First-principles data

formula, system, method, remark, result
SiH3 + H⁺ + 2e⁻ channel in the electron ionization of gas-phase SiH4, -, r²SCAN-D4//ωB97X-D3(BJ), not checked against measurements, thermodynamic threshold energy at 0 K 17.31 eV
phosphorus segregated at the Mo(110)∥Si-terminated 3C-SiC(111) coincidence interface, "substitutional at the Mo site under greatest compression, 0.84 nm² per solute, 6:5 supercell matching, rotation 19.5°, in-plane strain in SiC of 2.3% and 0.2%", r2SCAN, "not checked against measurements; an idealized interface, with no sites tried inside the SiC", "dopant or impurity segregation energy, bulk Mo substitutional site as zero (negative if trapped) -0.44 eV"
bare TiN(100), "reaction [C4H10O3Si]H* + MoCl5 → [C4H10O3Si]MoCl4* + HCl at a full inhibitor layer of butyltrihydroxysilane (bound by Si(nBu)(OH)3 → SiC4H11O3* + ½ H2; 5.6 per nm²), 1.78 nm² cell", r²SCAN+rVV10, "not checked against measurements; from a constrained structure, not a true saddle", energy of the transition state with respect to the separated reactants 4.22 eV
gaseous SiF2Br, name: bromodifluorosilyl radical, ωB97X-D3(BJ), -, net atomic charge of silicon in the Hirshfeld scheme 0.44 e; net charge on each F atom from Hirshfeld population analysis -0.18 e; net atomic charge of bromine in the Hirshfeld scheme -0.07 e; Hirshfeld atomic spin population of silicon 0.71; spin population (Hirshfeld) of each fluorine atom 0.07; Hirshfeld atomic spin population of bromine 0.16